Computed values

Within r²SCAN, a Ga atom (neighbours O at 1.82, 1.84 and 1.90 Å; nearest metal In at 3.11 Å; 1.85 Å from the defect) with the most spin in its sphere at an O vacancy (charge +1; the missing O was bonded to 2 In and 1 Ga; nearest metals Ga at 1.9 Å, In at 2.1 Å, In at 3.0 Å, Ga at 3.7 Å and Ga at 3.7 Å) in non-crystalline InGaZnO$_4$ (remark: not checked against measurements; a learned potential made the glass; it may ionize in a larger cell; this method's Ga and In couplings were 30 to 70% too small in two measured radicals; the isotropic part lacks core polarization; this form is never the stable one in HSE06) is found to have a ⁶⁹Ga isotropic hyperfine coupling constant of 2019 MHz, a ⁶⁹Ga hyperfine tensor eigenvalue closest to zero of 1961 MHz, an intermediate-magnitude principal value of the ⁶⁹Ga hyperfine tensor of 1962 MHz and a principal ⁶⁹Ga hyperfine coupling constant of largest magnitude of 2134 MHz.

Within LAK on r²SCAN geometries, a Ga atom (neighbours O at 1.82, 1.83, 1.90 and 1.93 Å; nearest metal Ga at 3.01 Å; 3.19 Å from the defect) at interstitial H (charge 0; as H on metal; nearest metals Zn at 1.7 Å, Zn at 2.8 Å, Ga at 3.2 Å, Ga at 3.3 Å and Ga at 3.4 Å) in gallium zinc oxide (amorphous, 2 Ga per 1 Zn) (remark: a learned potential made the glass; the isotropic part lacks core polarization; this form is never the stable one in HSE06) is found to have a ⁶⁹Ga isotropic hyperfine coupling constant of -6.8 MHz, a ⁶⁹Ga hyperfine tensor eigenvalue closest to zero of -6.5 MHz, an intermediate-magnitude principal value of the ⁶⁹Ga hyperfine tensor of -6.8 MHz and a principal ⁶⁹Ga hyperfine coupling constant of largest magnitude of -7.2 MHz.

Within r²SCAN, a Ga atom (neighbours O at 1.81, 1.87, 1.91 and 1.94 Å; nearest metal Ga at 3.11 Å; 2.3 Å from the defect) at interstitial H (charge 0; as H on metal; nearest metals Ga at 2.0 Å, Ga at 2.1 Å, Ga at 2.3 Å, Ga at 2.5 Å and Ga at 3.0 Å) in gallium zinc oxide (amorphous, 5 Ga per 1 Zn) (remark: a learned potential made the glass; this method's Ga and In couplings were 30 to 70% too small in two measured radicals; the isotropic part lacks core polarization; this form is never the stable one in HSE06) is found to have a ⁶⁹Ga isotropic hyperfine coupling constant of -69.1 MHz, a ⁶⁹Ga hyperfine tensor eigenvalue closest to zero of -66.8 MHz, an intermediate-magnitude principal value of the ⁶⁹Ga hyperfine tensor of -68.6 MHz and a principal ⁶⁹Ga hyperfine coupling constant of largest magnitude of -72.0 MHz.

A Ga atom (neighbours O at 1.85, 1.86 and 1.87 Å; H at 1.93 Å; nearest metal Ga at 2.71 Å; 1.65 Å from the defect) at an O vacancy holding one H (charge 0; as H on metal; the missing O was bonded to 3 Ga; nearest metals Ga at 1.6 Å, Ga at 1.8 Å, Ga at 2.0 Å, Ga at 3.2 Å and Ga at 3.4 Å) in non-crystalline Ga$_2$O$_3$ was studied in r²SCAN (remark: not checked against measurements; a learned potential made the glass; this method's Ga and In couplings were 30 to 70% too small in two measured radicals; the isotropic part lacks core polarization; this form is never the stable one in HSE06), where its ⁶⁹Ga isotropic hyperfine coupling constant equals 1204 MHz, its ⁶⁹Ga hyperfine tensor eigenvalue closest to zero equals 1159 MHz, its intermediate-magnitude principal value of the ⁶⁹Ga hyperfine tensor equals 1162 MHz and its principal ⁶⁹Ga hyperfine coupling constant of largest magnitude equals 1290 MHz.

Within LAK on r²SCAN geometries, a Ga atom (neighbours O at 1.81, 1.84 and 1.86 Å; nearest metal Zn at 2.86 Å; 3.67 Å from the defect) with the most spin in its sphere at an O vacancy holding one H (charge 0; as H on metal; the missing O was bonded to 1 In and 3 Zn; nearest metals Zn at 1.9 Å, Zn at 2.2 Å, In at 2.2 Å, Zn at 2.4 Å and Zn at 3.2 Å) in amorphous InGaZnO_x (In/Ga/Zn molar ratio 2/1/3) (remark: not checked against measurements; a learned potential made the glass; it may ionize in a larger cell; the isotropic part lacks core polarization; this form is never the stable one in HSE06) is found to have a ⁶⁹Ga isotropic hyperfine coupling constant of 1620 MHz, a ⁶⁹Ga hyperfine tensor eigenvalue closest to zero of 1550 MHz, an intermediate-magnitude principal value of the ⁶⁹Ga hyperfine tensor of 1554 MHz and a principal ⁶⁹Ga hyperfine coupling constant of largest magnitude of 1756 MHz.

Within r²SCAN, a Ga atom (neighbours O at 1.85, 1.85, 1.86 and 1.88 Å; nearest metal Zn at 3.01 Å; 3.12 Å from the defect) at interstitial H (charge 0; as H on metal; nearest metals Zn at 1.7 Å, Zn at 1.9 Å, Ga at 3.1 Å, Zn at 3.4 Å and Ga at 3.6 Å) in amorphous Ga-Zn oxide (Ga:Zn = 1:1) (remark: a learned potential made the glass; the structure isn't a minimum in HSE06; this method's Ga and In couplings were 30 to 70% too small in two measured radicals; the isotropic part lacks core polarization; this form is never the stable one in HSE06) is found to have a ⁶⁹Ga isotropic hyperfine coupling constant of -43.7 MHz, a ⁶⁹Ga hyperfine tensor eigenvalue closest to zero of -42.3 MHz, an intermediate-magnitude principal value of the ⁶⁹Ga hyperfine tensor of -44.1 MHz and a principal ⁶⁹Ga hyperfine coupling constant of largest magnitude of -44.5 MHz.

Within HSE06 on r²SCAN geometries, a Ga atom (neighbours O at 1.87, 1.88, 1.90 and 2.02 Å; nearest metal Zn at 2.83 Å; 1.85 Å from the defect) at an O vacancy holding one H (charge 0; as H on metal; the missing O was bonded to 1 In and 2 Ga; nearest metals In at 1.7 Å, Ga at 1.8 Å, In at 2.7 Å, Ga at 2.8 Å and Ga at 3.3 Å) in amorphous InGaZnO_x (In/Ga/Zn molar ratio 1/2/1) (remark: not checked against measurements; a learned potential made the glass; it may ionize in a larger cell; this method's Ga and In couplings were 30 to 70% too small in two measured radicals; the isotropic part lacks core polarization; this form is never the stable one in HSE06) is found to have a ⁶⁹Ga isotropic hyperfine coupling constant of 885 MHz, a ⁶⁹Ga hyperfine tensor eigenvalue closest to zero of 853 MHz, an intermediate-magnitude principal value of the ⁶⁹Ga hyperfine tensor of 857 MHz and a principal ⁶⁹Ga hyperfine coupling constant of largest magnitude of 944 MHz.

Within LAK on r²SCAN geometries, a Ga atom (neighbours O at 1.81, 1.82 and 1.85 Å; nearest metal Zn at 3.08 Å; 2.2 Å from the defect) at an O vacancy (charge +1; the missing O was bonded to 2 Ga and 1 Zn; nearest metals Ga at 1.7 Å, Ga at 2.2 Å, Ga at 3.1 Å, Zn at 3.3 Å and Zn at 3.4 Å) in amorphous InGaZnO_x (In/Ga/Zn molar ratio 1/1/2) (remark: not checked against measurements; a learned potential made the glass; the isotropic part lacks core polarization; this form is never the stable one in HSE06) is found to have a ⁶⁹Ga isotropic hyperfine coupling constant of 625 MHz, a ⁶⁹Ga hyperfine tensor eigenvalue closest to zero of 584 MHz, an intermediate-magnitude principal value of the ⁶⁹Ga hyperfine tensor of 586 MHz and a principal ⁶⁹Ga hyperfine coupling constant of largest magnitude of 705 MHz.

Within LAK on r²SCAN geometries, a Ga atom (neighbours O at 1.81, 1.85 and 1.88 Å; nearest metal Ga at 2.99 Å; 1.68 Å from the defect) with the most spin in its sphere at an O vacancy (charge +1; the missing O was bonded to 1 In and 2 Ga; nearest metals Ga at 1.6 Å, Ga at 1.7 Å, In at 2.6 Å, Ga at 3.3 Å and In at 3.7 Å) in amorphous In-Ga oxide (In:Ga = 1:5) (remark: not checked against measurements; a learned potential made the glass; the isotropic part lacks core polarization; this form is never the stable one in HSE06) is found to have a ⁶⁹Ga isotropic hyperfine coupling constant of 1881 MHz, a ⁶⁹Ga hyperfine tensor eigenvalue closest to zero of 1808 MHz, an intermediate-magnitude principal value of the ⁶⁹Ga hyperfine tensor of 1808 MHz and a principal ⁶⁹Ga hyperfine coupling constant of largest magnitude of 2028 MHz.

A Ga atom (neighbours O at 1.83, 1.85, 1.86 and 1.90 Å; nearest metal Zn at 2.90 Å; 4.49 Å from the defect) at an O vacancy (charge +1; the missing O was bonded to 2 In, 1 Ga and 1 Zn; nearest metals In at 2.1 Å, Zn at 2.2 Å, In at 2.4 Å, Ga at 3.0 Å and Zn at 3.1 Å) in amorphous InGaZnO_x (In/Ga/Zn molar ratio 1/3/2) was studied in r²SCAN (remark: not checked against measurements; a learned potential made the glass; this method's Ga and In couplings were 30 to 70% too small in two measured radicals; the isotropic part lacks core polarization; this form is never the stable one in HSE06), where its ⁶⁹Ga isotropic hyperfine coupling constant equals 100 MHz, its ⁶⁹Ga hyperfine tensor eigenvalue closest to zero equals 97.0 MHz, its intermediate-magnitude principal value of the ⁶⁹Ga hyperfine tensor equals 97.0 MHz and its principal ⁶⁹Ga hyperfine coupling constant of largest magnitude equals 106 MHz.

A Ga atom (neighbours O at 1.79, 1.83 and 1.93 Å; nearest metal Zn at 2.82 Å; 1.78 Å from the defect) with the most spin in its sphere at an O vacancy (charge +1; the missing O was bonded to 1 Ga and 2 Zn; nearest metals Ga at 1.8 Å, Zn at 1.8 Å, Zn at 1.8 Å, Zn at 3.1 Å and Zn at 3.4 Å) in gallium zinc oxide (amorphous, 1 Ga per 5 Zn) was studied in HSE06 on r²SCAN geometries (remark: not checked against measurements; a learned potential made the glass; this method's Ga and In couplings were 30 to 70% too small in two measured radicals; the isotropic part lacks core polarization; this form is never the stable one in HSE06), where its ⁶⁹Ga isotropic hyperfine coupling constant equals 1043 MHz, its ⁶⁹Ga hyperfine tensor eigenvalue closest to zero equals 992 MHz, its intermediate-magnitude principal value of the ⁶⁹Ga hyperfine tensor equals 996 MHz and its principal ⁶⁹Ga hyperfine coupling constant of largest magnitude equals 1140 MHz.

A Ga atom (neighbours O at 1.81, 1.81 and 1.83 Å; nearest metal Ga at 2.76 Å; 2.3 Å from the defect) at an O vacancy (charge +1; the missing O was bonded to 4 Ga; nearest metals Ga at 1.9 Å, Ga at 2.3 Å, Ga at 2.3 Å, Ga at 2.4 Å and Ga at 3.2 Å) in indium gallium oxide (amorphous, 1 In per 2 Ga) was studied in r²SCAN (remark: not checked against measurements; a learned potential made the glass; this method's Ga and In couplings were 30 to 70% too small in two measured radicals; the isotropic part lacks core polarization; this form is never the stable one in HSE06), where its ⁶⁹Ga isotropic hyperfine coupling constant equals 92.0 MHz, its ⁶⁹Ga hyperfine tensor eigenvalue closest to zero equals 57.0 MHz, its intermediate-magnitude principal value of the ⁶⁹Ga hyperfine tensor equals 60.0 MHz and its principal ⁶⁹Ga hyperfine coupling constant of largest magnitude equals 160 MHz.

Within HSE06 on r²SCAN geometries, a Ga atom (neighbours O at 1.83, 1.84 and 1.92 Å; nearest metal Ga at 3.22 Å; 1.9 Å from the defect) with the most spin in its sphere at an O vacancy (charge +1; the missing O was bonded to 3 Ga; nearest metals Ga at 1.9 Å, Ga at 2.2 Å, Ga at 2.2 Å, Ga at 3.3 Å and In at 3.3 Å) in indium gallium oxide (amorphous, 1 In per 1 Ga) (remark: not checked against measurements; a learned potential made the glass; it may ionize in a larger cell; this method's Ga and In couplings were 30 to 70% too small in two measured radicals; the isotropic part lacks core polarization; this form is never the stable one in HSE06) is found to have a ⁶⁹Ga isotropic hyperfine coupling constant of 1917 MHz, a ⁶⁹Ga hyperfine tensor eigenvalue closest to zero of 1859 MHz, an intermediate-magnitude principal value of the ⁶⁹Ga hyperfine tensor of 1861 MHz and a principal ⁶⁹Ga hyperfine coupling constant of largest magnitude of 2032 MHz.

Within HSE06 on r²SCAN geometries, a Ga atom (neighbours O at 1.86, 1.86, 1.86 and 2.02 Å; nearest metal Zn at 2.75 Å; 1.96 Å from the defect) at an O vacancy (charge +1; the missing O was bonded to 3 Ga and 1 Zn; nearest metals Ga at 1.7 Å, Ga at 2.0 Å, Ga at 2.4 Å, Zn at 2.6 Å and Ga at 3.6 Å) in amorphous In-Ga-Zn oxide (In:Ga:Zn = 1:4:1) (remark: not checked against measurements; a learned potential made the glass; this method's Ga and In couplings were 30 to 70% too small in two measured radicals; the isotropic part lacks core polarization; this form is never the stable one in HSE06) is found to have a ⁶⁹Ga isotropic hyperfine coupling constant of 290 MHz, a ⁶⁹Ga hyperfine tensor eigenvalue closest to zero of 267 MHz, an intermediate-magnitude principal value of the ⁶⁹Ga hyperfine tensor of 270 MHz and a principal ⁶⁹Ga hyperfine coupling constant of largest magnitude of 333 MHz.

The metal with the most spin at an O vacancy (charge +1) in amorphous InGaZnO_x (In/Ga/Zn molar ratio 2/1/1) was studied in LAK on r²SCAN geometries (remark: not checked against measurements; a learned potential made the glass; the isotropic part lacks core polarization; such forms are almost never the stable ones; some sites may ionize in a larger cell), where its isotropic ⁶⁹Ga hyperfine coupling (mean over 5 sites where that is Ga) equals 1703 MHz, its isotropic ⁶⁹Ga hyperfine coupling (lowest of 5 sites where that is Ga) equals 598 MHz, its isotropic ⁶⁹Ga hyperfine coupling (highest of 5 sites where that is Ga) equals 2303 MHz and its scatter (1σ) of the isotropic ⁶⁹Ga hyperfine coupling (over 5 sites where that is Ga) equals 647 MHz.

A Ga atom (neighbours O at 1.82, 1.83, 1.90 and 1.91 Å; nearest metal Zn at 2.70 Å; 5.14 Å from the defect) at an O vacancy (charge +1; the missing O was bonded to 1 In and 2 Zn; nearest metals In at 2.0 Å, Zn at 2.5 Å, Zn at 2.9 Å, Zn at 2.9 Å and Zn at 3.0 Å) in amorphous InGaZnO_x (In/Ga/Zn molar ratio 1/3/6) was studied in HSE06 on r²SCAN geometries (remark: not checked against measurements; a learned potential made the glass; it may ionize in a larger cell; this method's Ga and In couplings were 30 to 70% too small in two measured radicals; the isotropic part lacks core polarization; this form is never the stable one in HSE06), where its ⁶⁹Ga isotropic hyperfine coupling constant equals 46.5 MHz, its ⁶⁹Ga hyperfine tensor eigenvalue closest to zero equals 44.4 MHz, its intermediate-magnitude principal value of the ⁶⁹Ga hyperfine tensor equals 44.7 MHz and its principal ⁶⁹Ga hyperfine coupling constant of largest magnitude equals 50.2 MHz.